Simulation summary

We ran optB88-vdW on the (010) surface plane of ordered Ta0.5Nb0.5 (Cmmm) (thickness t = 13.9 Å) and found that its N(E) within ~0.2 eV of EF is 1.351 states/eV per atom.